Crystal & Space group & System & Method & Result \\
\hline
Sc3Se & Cmcm & (010) surface & r²SCAN & surface energy σ 0.92 J m-2 \\
In3CrO6 & Ia-3 & gap: own, wavelength: 589, thickness: 500 & r2SCAN+U with independent particles and r2SCAN+U's gap, at 589 nm & refractive index at 589 nm (for photon energies below the direct gap) 2.227; optical birefringence at λ = 589 nm (provided ħω is below the direct bandgap) 0.000 \\
Al1 Cu1 Mg2 Se4 & #121 & - & r²SCAN & density ρ 3.95 g/cm^3; energy relative to competing phases 18 meV/atom; E_coh 3.72 eV/atom \\
B6 Fe20 Nb3 & #225 & - & r2SCAN+DMFT at 600 K with a fixed double counting, paramagnetic, from the conductivity under 0.5 eV & DMFT plasma energy from the partial conductivity sum rule with a cutoff of 0.5 eV 4.63 eV \\